First-principles data

Si–O scission in SiO2 by F⁻(aq) with NH4⁺(aq) (cluster model: Si(OH)3-OSiH3), associative reaction path, 1 M etchant as a preformed complex, 3 added explicit waters
functional: ωB97M-V/SMD//B3LYP-D4
remark: this method missed its lab check
complexation free energy at 25 °C (reactant complex minus separated reactants): 8.9 kJ/mol
G_rel of the 1st TS (forming Si–F bond, 25 °C, zero at separated reactants): 35.7 kJ/mol
Gibbs free energy change for forming the intermediate adduct from the separated reactants at 25 °C: 17.3 kJ/mol
free energy of the second transition state (Si–O bond breaking) relative to the isolated reactants at 25 °C: 59.9 kJ/mol
G(product complex) − G(separated reactants) at 25 °C: 31.4 kJ/mol

aqueous-phase scission of the indium–nitrogen bond in InCl2(H2O)-NH2 (a molecular model for InN) by HF, 3 additional explicit water molecules, 1 M etchant, pathway in which the metal first binds the incoming group
functional: PBE0-D3(BJ)/SMD//B3LYP-D4
remark: this method missed its lab check; includes the metal's uptake of water; the metal may hold too few waters
complexation free energy at 25 °C (reactant complex minus separated reactants): -23.5 kJ/mol
G_rel of the 1st TS (forming In–F bond, 25 °C, zero at separated reactants): 7.3 kJ/mol
Gibbs free energy of the intermediate (bond intact, new non-water ligand on the metal) relative to the separated reactants at 25 °C: -26.5 kJ/mol
free energy of the second transition state (In–N bond breaking) relative to the isolated reactants at 25 °C: 30.7 kJ/mol
G(product complex) − G(separated reactants) at 25 °C: -4.6 kJ/mol